Calculated properties

bare Rh(111), surface Rh atom (bonded to 9 Rh, and to Ta of the adsorbate; 0.1 Å below the adsorbate-free surface's top heavy atom) beside intact adsorbed TaCl5, coverage 1.01 per nm² by PBEsol ΔSCF on r²SCAN+rVV10 geometries (remark: its lab check passed, but had no case like this) -> Fermi-referenced Rh 3d5/2 XPS binding energy calibrated to a single measured peak 306.97 eV, Rh 3d5/2 binding energy shift relative to the substrate peak -0.25 eV